Calculated properties

r2SCAN+rVV10 run on amorphous SiO2 bearing 4.1 fluorine atoms per square nanometer, reaction MoOCl4 → MoOCl4* (with its Mo=O added across a bond of the surface's Si, which opens), 1.45 nm² supercell (remark: one patch of a glass that a learned potential made; the slab has a lower form) finished: Bader charge of the reacting Si atom at the transition state = 3.35 e, Bader charge of the reacting Mo atom at the transition state = 2.54 e